First-principles data

crystal, symmetry, system, method, remark, formation energy [eV]
Fe2LaKO6, P4/mmm, "neutral La_{K}, 40-site supercell, all Δμ = 0 relative to the elemental phases", PBEsol, -, -6.09
ordered In0.25Ga0.25Al0.5N, P3m1, "neutral V_{N} (site 5 of 8), 48-site supercell, all Δμ = 0 relative to the elemental phases", PBEsol, -, 4.98
ZrMn6AlSn5, P-6m2, "neutral Zr-on-Sn antisite (site 1 of 4), 39-atom cell, from the pure elements", WC, doubtful: it includes the strain energy of another functional's geometry, -0.24
ReTe2 (rhenium ditelluride), -, "neutral V_{Te} (site 1 of 4) in a sheet, Te-rich environment, 36 atoms per supercell", r²SCAN, -, 2.99
AuPd5Fe2, Pbam, "neutral V_{Pd} (site 1 of 3), 32-site supercell, all Δμ = 0 relative to the elemental phases", MACE-MPA-0 (machine-learned potential), -, 1.43
IrY4Mg3, P4/mmm, "neutral Y_{Ir}, 32-site supercell, all Δμ = 0 relative to the elemental phases", rev-vdW-DF2, doubtful: it includes the strain energy of another functional's geometry, 2.60
Ru4WTi3, R-3m, "neutral Ru_{Ti} (site 2 of 2), 32-site supercell, all Δμ = 0 relative to the elemental phases", optB88-vdW, doubtful: it includes the strain energy of another functional's geometry, 1.51
In3PAs2, P6_3mc, "neutral V_{P}, 36-site supercell, all Δμ = 0 relative to the elemental phases", SevenNet-0 (machine-learned potential), -, 1.55
AgIr2LiO6, R3, "neutral V_{Ir} (site 1 of 2), 40-site supercell, all Δμ = 0 relative to the elemental phases", LDA, doubtful: it includes the strain energy of another functional's geometry, 2.72
ordered AlP0.5As0.5, P1, "neutral V_{P} (site 3 of 4), 32-site supercell, all Δμ = 0 relative to the elemental phases", HSE06, doubtful: it includes the strain energy of another functional's geometry, 4.38
SnPd6Cr, P4/mmm, "neutral V_{Sn}, 32-site supercell, all Δμ = 0 relative to the elemental phases", BEEF-vdW, doubtful: it includes the strain energy of another functional's geometry, 2.59
V2ZnO4, P3m1, "neutral Vac_{O} (site 5 of 12), 42-site supercell, all Δμ = 0 relative to the elemental phases", r²SCAN, -, 5.98
HgCd2SeTe2, P3m1, "neutral V_{Cd} (next to 4 Se), 36-site supercell, all Δμ = 0 relative to the elemental phases", MACE-MPA-0 (machine-learned potential), -, 2.23
AgYMg2, F-43m, "neutral Y_{Mg} (next to 4 Mg and 4 Y), 32-site supercell, all Δμ = 0 relative to the elemental phases", HSE06, doubtful: it includes the strain energy of another functional's geometry, 1.05
BaClBr, Pnma, "neutral Cl_{Br}, 24-site supercell, all Δμ = 0 relative to the elemental phases", r²SCAN, -, -0.44
Al2GaFe5, I4/mmm, "neutral V_{Al}, 32-site supercell, all Δμ = 0 relative to the elemental phases", HSE06, doubtful: it includes the strain energy of another functional's geometry, -0.21